formula, space group, theory, distance to the next valence band [eV]
DyErO2S, P3m1, r2SCAN, 0.00
C13H9BF2N2S, Cc, r2SCAN+rVV10, 0.00
BaSiN2, Pnma, r2SCAN, 0.00
rubidium hexafluoronickelate(IV) (Rb2NiF6), Fm-3m, r2SCAN+U, 0.00